Simulation summary

SiTe [Cmc21]
functional: LDA
V/N: 27 Å³/atom

RbK2P [Fm-3m]
functional: LDA
V/N: 29 Å³/atom

kesterite copper cadmium germanium selenide
functional: PET-OMat-S (machine-learned potential)
V/N: 24 Å³/atom

RbLiTe [P4/nmm, No. 129]
functional: PBEsol
V/N: 31 Å³/atom

NiAu3 [P4/mmm, No. 123], -1.5% biaxial strain in the (001) plane
functional: r²SCAN+rVV10
V/N: 15 Å³/atom

ordered Sn0.0625Ge0.75Si0.1875 [P3m1, No. 156], -1.5% biaxial strain in the (0001) plane
functional: HISS
V/N: 22 Å³/atom

TiCoPtAl [I-4m2, No. 119]
functional: r²SCAN
V/N: 14 Å³/atom

calcium hafnate [Cmcm, No. 63]
functional: MACE-MPA-0 (machine-learned potential)
V/N: 13 Å³/atom

NaTaOCl4 [C2]
functional: LDA
V/N: 21 Å³/atom

InAlBSb3 [Cm]
functional: r²SCAN
V/N: 27 Å³/atom

V6RhGa [Pm-3, No. 200]
functional: LDA
V/N: 13 Å³/atom

gallium germanium telluride [C2/m, No. 12], +1.5% uniaxial strain along [100]
functional: r²SCAN+rVV10
V/N: 28 Å³/atom

Ta2PtAg3 [R-3m, No. 166]
functional: PBEsol
V/N: 17 Å³/atom

CaGaSiN [P4/nmm]
functional: TPSS
V/N: 17 Å³/atom

KAgZnSeS [P-1]
functional: PBEsol
remark: doubtful: it relaxed to a cell whose proportions differ from the given one's by over 8%
V/N: 25 Å³/atom

Ca2Mn4PbGe3 [Amm2, No. 38]
functional: r²SCAN
remark: doubtful
V/N: 21 Å³/atom